{"formula": "gas-phase reaction Ta(NEt)(OiPr)3 → Ta(NEt)H(OiPr)2 + Me2CO", "xc": "ωB97M-V//PBE0-D3(BJ)", "remark": "not checked against measurements; the saddle lies below the separated products", "single-step enthalpy barrier at 298 K [kJ mol⁻¹]": 182.7, "GTS − G_reactants at 298 K and 1 bar, single step [kJ mol⁻¹]": 182, "GTS − G_reactants at 500 K and 1 bar, single step [kJ mol⁻¹]": 181, "GTS − G_reactants at 700 K and 1 bar, single step [kJ mol⁻¹]": 181}